Computed values

monoclinic Cs2SrSn2S4 (cesium strontium tin sulfide) (C2/m, no. 12) by PET-OMAD-S (machine-learned potential) → G_VRH 7.82 GPa, VRH Young's modulus 21.00 GPa, polycrystalline Poisson's ratio ν (Hill average) 0.343, polycrystalline longitudinal sound velocity 2.765 km/s, transverse elastic wave velocity in the polycrystal 1.353 km/s, θ_D from the mean sound velocity 143.9 K
trigonal HfSn4S2Se8 (P3m1, no. 156) by GGA-PBEsol → calculated largest E_g near the Fermi energy 0.304 eV, calculated occupied-unoccupied gap 0.304 eV
NiAgCu2In2 (P3m1), Au substituting for Ag, 1 in 6 by r2SCAN meta-GGA → substitution energy -0.37 eV
tetragonal K2NaCdF6 (potassium sodium cadmium fluoride) (I4/m, no. 87), neutral H at an interstitial site, 30-atom cell, chemical potentials of the pure elements by DFT-LDA (remark: doubtful: it includes the strain energy of another functional's geometry) → ΔE_f -3.92 eV